Formula; Case; Method; Remark; Stable charge across the gap of Si [e]
Si dangling bond (backed by three O) with added H near the interface of SiO2 on Si(001) (model 3); 3.6 Å into the amorphous SiO2 from interface 2; HSE; "one site in one model; shallow levels aren't counted; a lower structure may be missing"; 0.00